formula & case & theory & remark & result \\
\hline
O vacancy at the 180° domain wall on (010) in polar orthorhombic (Pca2₁) HfO$_2$ & same tetragonal distortion in both domains, no polar-layer offset, q = 0, defect at nonpolar parent coordinates (0.25, 0.25, 0.25), 4-coordinate O site, 53 Å² of DW per defect, DW motion without O leaving its cation tetrahedron & r2SCAN+rVV10 & not checked against measurements & energy barrier for the DW to step through the point defect, easy direction of motion 0.229 eV; harder-direction activation barrier for a domain-wall step across the defect 0.306 eV; overall energy barrier for the domain wall to pass the defect, easier direction 0.318 eV; overall energy barrier for the domain wall to pass the defect, harder direction 0.319 eV; total barrier to moving the same area of domain wall with no defect present 0.264 eV \\
reaction Ru(Me-amd)2(CO)2* → Ru(CH3NC(CH3)NCH2)(Me-amd)(CO)2* + H* on Ru(10-15) & Me-amd: N,N'-dimethylacetamidinate & optB88-vdW//rev-vdW-DF2 & this method puts whole depositions too far uphill & ΔE$_{rxn}$ (species adsorbed separately) -0.24 eV \\
self-trapped-hole peroxide state (q = +2) in amorphous InGaZnO$_4$ quenched at 270 K/ps & average over VBM sites, E$_F$ at the CBM, referenced to the pristine film & DD-PBE0 & a learned potential made the glass; not checked against measurements, and a related check on crystals missed & E$_f$ (q = +2) 4.40 eV \\
α-cristobalite SiO2(101) with 4.9 single silanols per nm² & reaction O-GaMe2* + O3 → O-GaMe(CH2-OOOH)* (oxidant's insertion; following O-H* + GaMe3 → O-GaMe2* + CH4; the grafted Ga is bonded to one O and one OH of the surface), 1.63 nm² cell & RPBE//r2SCAN+rVV10 & not checked against measurements; one determinant describes ozone poorly & E$_{TS}$ relative to separated reactants 0.99 eV; reverse barrier 2.31 eV \\